Calculated properties

linear response in r²SCAN predicts that Li2Sc2MgTi2B12 (#160) has an electron-phonon coupling strength of 0.36.
linear response in r²SCAN gives Nb2Mo2C3 (C2/m) (spin-orbit: if heavy) an electron-phonon coupling strength of 0.69.
linear response in r²SCAN gives Pd4BH2 (Cmmm) an electron-phonon coupling strength of 0.38.
linear response in r²SCAN gives La2Pd5Au12 (#166) an electron-phonon coupling strength of 0.31.
linear response in r²SCAN gives V4BP3 (P63/mmc) (spin-orbit: if heavy) an electron-phonon coupling strength of 0.29.
linear response in r²SCAN gives ZnAl6Si2 (#12) (spin-orbit: if heavy) an electron-phonon coupling strength of 0.72.
linear response in r²SCAN predicts that Ti5C4H (P3m1) has an electron-phonon coupling strength of 0.28.
linear response in r²SCAN gives Li5RhN4 (#83) (spin-orbit: if heavy) an electron-phonon coupling strength of 0.56.
linear response in r²SCAN gives Nb5C4N (C2/m) an electron-phonon coupling strength of 1.19.
linear response in r²SCAN predicts that ZrIn2 (#141) has an electron-phonon coupling strength of 0.23.
linear response in r²SCAN gives C40 TiSi2 (P6222) an electron-phonon coupling strength of 0.34.
linear response in PBEsol predicts that Sc2Hf4C7 (#139) has an electron-phonon coupling strength of 0.33.